antiperovskite Ca3SnO (Pm-3m), -1.5% biaxial strain in the (110) plane; r2SCAN meta-GGA; density 3.857 g/cm³; mean distance to the nearest neighbour 2.584 Å; shortest distance from O to its first shell of neighbours 2.377 Å; longest distance from O to its first shell of neighbours 2.403 Å; strain normal to the (110) plane 0.606 %
Al2PAs (R-3m); r²SCAN+D4; calculated band gap 0.6 eV
BaCa2Cd (Cmcm); DFT (PBEsol); bulk modulus 19 GPa
BaCaO6Sn2 (Amm2); DFT (PBEsol); electron effective mass 0.19 m_e